First-principles data

With hybrid DFT (HSE06), we obtain for InSi$_5$ (No. 123) (with the lattice vectors of InAl$_5$) an electronic density of states near the Fermi level (within about 0.2 eV) of 0.454 states/eV per atom. With r2SCAN+D3(BJ)+SOC, we obtain for BaRh2As2 (I4/mmm) (on the lattice of BaRh2P2) an electronic density of states near the Fermi level (within about 0.2 eV) of 0.496 states/eV per atom. With HISS+SOC, we obtain for Hf$_2$TaS$_2$Se$_4$ (No. 156) an electronic density of states near the Fermi level (within about 0.2 eV) of 0.226 states/eV per atom. With TM, we obtain for TlCu$_2$Mg$_3$ (No. 123) (remark: doubtful: the cell isn't fully relaxed) an electronic density of states near the Fermi level (within about 0.2 eV) of 0.282 states/eV per atom. Calculations on AuCd-type PtNb (applied [010]–[001] shear of +1.8%) with rSCAN yield an electronic density of states near the Fermi level (within about 0.2 eV) of 0.839 states/eV per atom and a ⟨v$_F$⟩ of 4.165 10⁵ m/s. With hybrid DFT (HSE06), we obtain for ZnPt$_2$Cu (No. 119) an electronic density of states near the Fermi level (within about 0.2 eV) of 0.411 states/eV per atom and a ⟨v$_F$⟩ of 6.521 10⁵ m/s. With hybrid DFT (HSE06), we obtain for GeSbSe$_3$ (No. 160) (with the lattice vectors of GeSbTe$_3$) an electronic density of states near the Fermi level (within about 0.2 eV) of 0.861 states/eV per atom. With DFT (LDA), we obtain for HfZrHgIn (I4/mmm) (at 15 GPa) an electronic density of states near the Fermi level (within about 0.2 eV) of 0.660 states/eV per atom. Calculations on hexagonal molybdenum monophosphide (biaxially strained by +2% in the (11-20) plane, cell otherwise fixed) with DFT-PBEsol yield an electronic density of states near the Fermi level (within about 0.2 eV) of 0.408 states/eV per atom, a ⟨v$_F$⟩ of 6.017 10⁵ m/s, an isotropically averaged Drude plasma energy of 5.370 eV, a mean ρ$_0$ × λ over crystal directions of 11.32 10⁻¹⁶ Ω m², an E$_{strained}$ − E$_{unstrained}$ of 20.41 meV per atom and a mean biaxial stress (tension positive) of 11.05 GPa. Calculations on Ru4NiPdAl4 (Amm2) (-0.5% uniaxial strain along [001]) with DFT (r2SCAN) yield an electronic density of states near the Fermi level (within about 0.2 eV) of 1.002 states/eV per atom, an E$_{strained}$ − E$_{unstrained}$ of 0.132 meV per atom and a uniaxial stress (tension positive) of -0.706 GPa. Calculations on D022 NbAl3 (I4/mmm) (-2.4% biaxial strain in the (110) plane, other dimensions held) with DFT (LDA) yield an electronic density of states near the Fermi level (within about 0.2 eV) of 0.155 states/eV per atom and a ⟨v$_F$⟩ of 2.907 10⁵ m/s. Calculations on BaSrCuAs2 (Cmc21) (+4.5% shear strain between [001] and [010]) with AM05 yield an electronic density of states near the Fermi level (within about 0.2 eV) of 0.619 states/eV per atom, an E$_{strained}$ − E$_{unstrained}$ of 3.556 meV per atom and a shear stress τ of 0.927 GPa. Calculations on In$_4$YSr (No. 119) with r2SCAN+SOC yield an electronic density of states near the Fermi level (within about 0.2 eV) of 0.556 states/eV per atom. Calculations on ordered SnS$_{1.5}$Te$_{0.5}$ (No. 6) with BEEF-vdW yield an electronic density of states near the Fermi level (within about 0.2 eV) of 0.134 states/eV per atom. Calculations on Pt3TeSSe4 (P3m1) (-1% biaxial strain in the (0001) plane) with HSEsol yield an electronic density of states near the Fermi level (within about 0.2 eV) of 0.106 states/eV per atom. Calculations on full-Heusler Pd$_2$MgSb with DFT-PBEsol yield an electronic density of states near the Fermi level (within about 0.2 eV) of 0.321 states/eV per atom and a ⟨v$_F$⟩ of 7.966 10⁵ m/s. Calculations on MoTaAsP (No. 44) with DFT (LDA) yield an electronic density of states near the Fermi level (within about 0.2 eV) of 0.380 states/eV per atom and a ⟨v$_F$⟩ of 4.826 10⁵ m/s. With GAM, we obtain for γ-TiCu (P4/nmm) (-2.4% biaxial strain in the (100) plane) an electronic density of states near the Fermi level (within about 0.2 eV) of 0.625 states/eV per atom, a ⟨v$_F$⟩ of 3.615 10⁵ m/s, an E$_{strained}$ − E$_{unstrained}$ of 9.068 meV per atom and a mean biaxial stress (tension positive) of -3.783 GPa. Calculations on NiTa$_2$ (No. 69) with vdW-DF3-opt1 yield an electronic density of states near the Fermi level (within about 0.2 eV) of 0.828 states/eV per atom and a ⟨v$_F$⟩ of 4.230 10⁵ m/s. Calculations on NiAlP (No. 139) with MVS yield an electronic density of states near the Fermi level (within about 0.2 eV) of 0.401 states/eV per atom. Calculations on L12 TiPd3 (Pm-3m) (+2% biaxial strain in the (001) plane) with hybrid DFT (HSE06) yield an electronic density of states near the Fermi level (within about 0.2 eV) of 0.300 states/eV per atom, a ⟨v$_F$⟩ of 3.169 10⁵ m/s, an E$_{strained}$ − E$_{unstrained}$ of 9.350 meV per atom and a mean biaxial stress (tension positive) of 4.921 GPa. With r2SCAN+D3(BJ), we obtain for AgTiZr (No. 107) (uniaxial strain ε = +2% along [100]) an electronic density of states near the Fermi level (within about 0.2 eV) of 0.547 states/eV per atom, a ⟨v$_F$⟩ of 3.671 10⁵ m/s, an E$_{strained}$ − E$_{unstrained}$ of 2.464 meV per atom and a uniaxial stress (tension positive) of 2.099 GPa. Calculations on TiNb$_3$CN$_2$ (No. 71) with optB86b-vdW yield an electronic density of states near the Fermi level (within about 0.2 eV) of 0.518 states/eV per atom. With HSE12s, we obtain for InBSb$_2$ (No. 115) (uniaxial strain ε = +2% along [100]) an electronic density of states near the Fermi level (within about 0.2 eV) of 0.041 states/eV per atom, an E$_{strained}$ − E$_{unstrained}$ of 2.938 meV per atom and a uniaxial stress (tension positive) of 1.836 GPa.